WIr (space group No. 65)
functional: DFT (r2SCAN)
lattice parameter a: 6.640 angstrom
length of lattice vector b: 6.527 angstrom
lattice parameter c: 2.779 angstrom
theoretical density: 20.74 g/cm3
mean nearest-neighbour distance: 2.662 angstrom
average distance d_avg from W to the 11 nearest atoms: 2.745 angstrom

InRhF6 (space group No. 12), two-dimensional (2D) nanosheet, 3 layers
functional: DFT (LDA)
calculated VBM–CBM gap: 1.34 eV

Ga6AlAs7 (space group C2), neutral F interstitial, 56-atom cell, from the pure elements
functional: DFT (r2SCAN)
formation energy E_f: -2.29 eV

Fe2Pd3Ni3 (space group Pmmm)
functional: DFT (r2SCAN)
N(E) within ~0.4 eV of E_F: 0.644 states/eV per atom
DOS spin polarization near E_F: -61.92 %
largest local spin magnetic moment μ_spin: 3.425 μB

ScHfRhCo (space group No. 216), (110)-oriented surface, 11.2 Å film
functional: DFT (r2SCAN)
N(E) within ~0.2 eV of E_F: 0.505 states/eV per atom
DOS spin polarization near E_F: 5.01 %
largest local spin magnetic moment μ_spin: 1.405 μB

Ti4TaNbP2 (space group Amm2)
functional: MACE-MPA-0 (machine-learned potential)
enthalpy of formation: -0.80 eV atom⁻¹

MgCuAgI4 (space group No. 82)
functional: DFT-PBEsol
CBM effective mass: 0.22 mₑ

TaTiNb5Pd (space group No. 71)
functional: DFT (r2SCAN)
calculated VBM–CBM gap: 0.00 eV